crystal & symmetry & functional & remark & heat of formation [eV atom⁻¹] & observed \\
\hline
TlNaBi2Ti4O12 & Amm2 & DFT (r2SCAN) & - & -2.56 & - \\
AgNb2 & Cmmm & DFT-LDA & doubtful: it includes the strain energy of another functional's geometry & 0.20 & - \\
AlHg2LiSe4 & I-4 & AM05 & - & -0.61 & - \\
ordered Mg0.5Cd0.5BeTe2 & P3m1 & DFT (r2SCAN) & - & -0.55 & - \\
CIn2Sn & P6_3/mmc & PET-OMAD-S (machine-learned potential) & - & 0.68 & - \\
Li3Pt7 & C2/m & PET-OMat-S (machine-learned potential) & - & -0.43 & - \\
Ba3MgTa2Se9 & P-3m1 & hybrid DFT (HSE06) & - & -1.41 & - \\
Al2OS5Si2 & Cm & DFT (r2SCAN) & - & -1.18 & - \\
NbPd2 & Immm & PET-OMat-S (machine-learned potential) & - & -0.42 & - \\
VW3 & Immm & SevenNet-l3i5 (machine-learned potential) & - & -0.09 & - \\
MnFeCo3Ni3 & P4mm & MACE-MPA-0 (machine-learned potential) & - & -0.03 & - \\
As2Ga4NP & C2 & DFT (r2SCAN) & - & -0.32 & - \\
AlGeNi & F-43m & hybrid DFT (HSE06) & - & -0.47 & - \\
Au4ScSn & F-43m & hybrid DFT (HSE06) & doubtful: it includes the strain energy of another functional's geometry & -0.26 & - \\
InAl2BP4 & Cm & MACE-MPA-0 (machine-learned potential) & - & -0.22 & - \\
AlCoNbRu & F-43m & DFT-LDA & doubtful: it includes the strain energy of another functional's geometry & -0.46 & - \\
In5LaY4 & P4/mmm & hybrid DFT (HSE06) & doubtful: it includes the strain energy of another functional's geometry & -0.61 & - \\
CdSiCl6 & R-3 & DFT-LDA & doubtful: it includes the strain energy of another functional's geometry & -1.26 & - \\
Al4CuGe2Y & R-3m & vdW-DF & - & -0.37 & - \\
C2CuV5 & Immm & r2SCAN+SOC & doubtful: it includes the strain energy of another functional's geometry & -0.36 & - \\
ordered Sn0.5Ge0.1875Si0.3125 & Pm & DFT (r2SCAN) & - & 0.14 & - \\
ordered TiAuAl0.5In0.5 & P-4m2 & MS1 & - & -0.53 & - \\
Ta2O5 & I4/mmm & MACE-MPA-0 (machine-learned potential) & - & -2.91 & Ta2O5 (phase not stated): formation enthalpy = -3.011 eV/atom (298 K) \\
Ge3Nb2Ti2 & R-3m & rMS-RPBEl & doubtful: it includes the strain energy of another functional's geometry & -0.27 & - \\